DFT results

At the r2SCAN+U+rVV10 level, CaMnInBr5 (C2/c) shows a principal EFG component V_zz at the Ca site of -1.94 ×10²¹ V/m², a quadrupole asymmetry parameter for calcium of 0.04, a magnitude of e²qQ/h at the Ca site of 1.91 MHz, a frequency of the uppermost Ca NQR line of 0.410 MHz, a principal EFG component V_zz at the Mn site of -1.78 ×10²¹ V/m² and a quadrupole asymmetry parameter for manganese of 0.39.
At the r²SCAN level, CaAg2Ga (R-3m) shows a 400–700 nm absorption cross section per volume of a sphere in water in the small-particle limit of 38 μm²/μm³ and a 700–1350 nm absorption cross section per volume of a sphere in water in the small-particle limit of 3.6 μm²/μm³.